Calculated properties

When Cd substituting for Al or Ga at the Al0.25Ga0.75As/GaAs(001) interface (sheet concentration of 0.78×10¹⁴ atoms/cm²) is calculated with DFT-r2SCAN, the segregation energy E_seg from the GaAs interior is 0.02 eV and the segregation energy E_seg from the Al0.25Ga0.75As interior is -0.02 eV.
When Co2FeSi(110) (Fm-3m) grown on BiFeO3(11-20) (R3c) is calculated with r²SCAN+rVV10, the minimum distance across the interface d_min is 1.85 Å and the interface dipole (ID) is -0.24 eV.